DFT results

SiCl4 (I-43m) by HSE06+D3 => calculated minimum direct energy gap 7.674 eV, 50th-percentile optical transition energy 12.12 eV
niobium phosphide (Nb₃P₂) (No. 127) by DFT-PBEsol => density of states within about 0.2 eV of the Fermi energy 0.655 states/eV per atom